Ru(0001) (clean surface), Br atom (bonded to H, and to Ru of the surface) of intact adsorbed HBr, adsorbed at an areal density of 0.99/nm² by PBEsol ΔSCF on r2SCAN+rVV10 geometries (remark: at best metastable, as a reacted form is lower) → core-level Br 3d5/2 binding energy (from the Fermi level, calibrated to one measured line) 70.53 eV
β-Si3N4(0001) with 6.0 NH2 and 6.0 NH per nm², Br atom (bonded to Br, and to N of the surface; accepting an H bond from N) of intact adsorbed Br2, coverage 0.67 per nm² by HSE06 ΔSCF on r2SCAN+rVV10 geometries (remark: its lab check passed, but had no case like this; less sure, as electrons probably drifted into a level that the hole pulls down) → core-level Br 3d5/2 binding energy (from the vacuum level of the adsorbate-free surface, calibrated to one measured line) 73.99 eV
gaseous germanium tetrabromide (GeBr4), Br atom (bonded to Ge; one of 4 alike), free molecule by r2SCAN ΔSCF on r2SCAN+rVV10 geometries → core-level Br 3d5/2 binding energy (from the vacuum level, calibrated to one measured line) 76.39 eV, core-level Br 3d5/2 binding-energy shift (relative to Br bonded to H in gaseous HBr) -0.97 eV, initial-state part of the Br 3d5/2 shift (relative to Br bonded to H in gaseous HBr) 0.36 eV, final-state (screening) part of the Br 3d5/2 shift (relative to Br bonded to H in gaseous HBr) -1.33 eV
Cu(111) (clean surface), Br atom (bonded to Al, and to 3 Cu of the surface) of intact adsorbed AlBr3, adsorbed at an areal density of 1.14/nm² by RPBE ΔSCF on r2SCAN+rVV10 geometries (remark: its lab check passed, but had no case like this) → core-level Br 3d5/2 binding energy (from the Fermi level, calibrated to one measured line) 69.08 eV
hydroxyl-terminated α-Al2O3(0001) at a bridging OH coverage of 15.3 nm⁻², Br atom (bonded to Hf; accepting 2 H bonds from O; one of 4 alike) of intact adsorbed HfBr4, adsorbed at an areal density of 0.73/nm² by HSE06 ΔSCF on r2SCAN+rVV10 geometries (remark: its lab check passed, but had no case like this) → core-level Br 3d5/2 binding energy (from the vacuum level of the adsorbate-free surface, calibrated to one measured line) 72.37 eV
bare RuAl(110), Br atom (bonded to 2 Ru of the surface) of reacted SiBr4 (split into BrSi (on Ru), 2 × Br (on Al and Ru) and Br (on Ru)), coverage 1.00 per nm² by r2SCAN ΔSCF on r2SCAN+rVV10 geometries (remark: its lab check passed, but had no case like this; other products may be lower) → core-level Br 3d5/2 binding energy (from the Fermi level, calibrated to one measured line) 68.89 eV
hydroxylated monoclinic HfO2(-111), with 2.3 terminal OH and 2.3 bridging OH per nm², Br atom (in Br2Hf; bonded to Hf, and to Hf of the surface; accepting an H bond from O) of the adsorbed product of the step O-H* + O-HfBr3* → (O)2HfBr2* + HBr (earlier: HfBr4 binds at O-H and loses Br as HBr), coverage 0.76 per nm² by HSE06 ΔSCF on r2SCAN+rVV10 geometries (remark: its lab check passed, but had no case like this; the product may have lower forms) → core-level Br 3d5/2 binding energy (from the vacuum level of the adsorbate-free surface, calibrated to one measured line) 73.78 eV
bare NiSi(010), in the setting Pnma, whose b is the shortest axis, Br atom (bonded to Si, and to Ni of the surface) of intact adsorbed SiBr4, coverage 0.89 per nm² by RPBE ΔSCF on r2SCAN+rVV10 geometries (remark: its lab check passed, but had no case like this; the thin slab distorts; the surface is metastable, as it has a lower form; at best metastable, as a reacted form is lower) → core-level Br 3d5/2 binding energy (from the Fermi level, calibrated to one measured line) 70.45 eV